First-principles data

DFT-PBE predicts that ordered Hf0.2Zr0.8O2 (R-3m, rhombohedral) has a mh* (harmonic average over directions) of 0.720 m₀.
DFT-PBE predicts that Ta3Ru2 (P4/mmm, tetragonal) (at 4.5 GPa) has an electronic density of states near the Fermi level (within about 0.2 eV) of 0.937 states/eV per atom.
revPBE gives Ca2Ni6P5 (I4/mmm, tetragonal) (at 6 GPa) a calculated energy band gap of 0.0 eV.
PET-OMat-S (machine-learned potential) predicts that barium tritelluride (P-42_1m, tetragonal) (-1.2% uniaxial strain along [100]) has a mean atomic volume of 36 Å^3/atom.
WC predicts that In7P5As2 (R3m, rhombohedral) (remark: doubtful: the gap is so narrow that the bands may be inverted) has an electron band mass of 0.03 m₀.
HSE06@PBE predicts that Ga2S2Se (Imm2) (+1.2% biaxial strain in the (100) plane) has a calculated min. direct gap of 1.474 eV.
DFT-PBEsol predicts that MgZnW2O8 (P2, monoclinic) (+1% uniaxial strain along [001], other dimensions held) has an average nearest-neighbor distance of 1.885 Å, a minimum distance from Mg to its nearest neighbors of 2.075 Å and a maximum distance from Mg to its first-shell neighbors of 2.140 Å.
DFT-HSE06 gives HgGa2S4 (Ama2) a calculated energy band gap of 1.7 eV. As measured, HgGa2S4 (I-4) has a band gap of 2.79 eV (indirect).
DFT-PBEsol predicts that Sn3C6Si (R3m) has an electronic density of states near the Fermi level (within about 0.2 eV) of 0.186 states/eV per atom.
GFN1-xTB (tight binding) gives InGaAlAs3 (P3m1, trigonal) a softest optical mode frequency at q = 0 (negative if unstable) of 13.85 cm-1.
DFT-PBEsol gives cubic K2SnCl6 (Fm-3m) a calculated min. direct gap of 2.358 eV.
DFT-PBEsol gives a sheet of ScGe2SbS5 (+1.5% biaxial strain in its plane) a strain energy per atom of 3.592 meV per atom and an average in-plane stress (tensile positive) of 2.695 N/m.
rev-vdW-DF2 gives HfZr3O8 (P-4m2) (+1.6% biaxial strain in the (001) plane) a mean atomic volume of 12 Å^3/atom.
PBE+D4 predicts that CuSbCl2I2 (P3m1) (at 3 GPa) has a mean atomic volume of 26 Å^3/atom.
DFT-PBE predicts that In2GaBN4 (Cm, monoclinic) has a ρ of 6.269 g/cm3, an average nearest-neighbor distance of 1.815 Å, a cell parameter a of 11.67 Å, a lattice parameter b of 3.244 Å, a c lattice constant of 5.680 Å and a conventional unit cell angle β of 115.5 degrees.
MACE-MPA-0 (machine-learned potential) predicts that AlB2N2P (P3m1, trigonal) has a G_Hill of 74.23 GPa, a Hill-averaged Young's modulus of 198.9 GPa, a stiffness matrix element C11 of 275.3 GPa, a stiffness matrix element C12 of 186.6 GPa, a stiffness matrix element C13 of 124.5 GPa and a stiffness matrix element C33 of 457.5 GPa.
rev-vdW-DF2 predicts that FeSe (Cmme) (+2.4% biaxial strain in the (001) plane, other dimensions held) has an electronic density of states near the Fermi level (within about 0.4 eV) of 0.647 states/eV per atom, a largest atomic spin magnetic moment of 1.575 Bohr magnetons, a strain energy per atom of 6.981 meV per atom and an avg. in-plane stress (+ = tension) of 2.424 GPa.
PET-MAD-S 1.6 (machine-learned potential) predicts that AlCu (P-6m2, hexagonal) (-1% uniaxial strain along [1-100]) has a softest optical mode frequency at q = 0 (negative if unstable) of 180.8 cm-1.
optB86b-vdW gives niobium (Im-3m, cubic) a bulk elastic modulus of 183 GPa. In the lab, it shows a bulk modulus of 163.78 GPa (298 K).
DFT-PBEsol gives InAlPAs (Pmm2) (+5.4% shear strain between [100] and [010]) a mh* (harmonic average over directions) of 0.170 m₀, a strain energy per atom of 5.440 meV per atom and a shear stress τ of 1.343 GPa.
DFT-PBEsol predicts that Ni4SiPd3 (Pm, monoclinic) (no spin) has an electronic density of states near the Fermi level (within about 0.2 eV) of 1.301 states/eV per atom and a ΔE relative to the ferromagnetic (FM) start of 0.61 meV per Ni atom.
PBE+D3(BJ) gives WMoS3Te (P3m1) (+1% biaxial strain in the (0001) plane) an electron band mass of 0.41 m₀.
DFT-PBEsol predicts that In2NP (Pmc21) has a mean atomic volume of 20 Å^3/atom.
DFT-PBEsol predicts that Ba2Hf2P3F3 (P-6m2, hexagonal) has an electronic density of states near the Fermi level (within about 0.2 eV) of 0.284 states/eV per atom.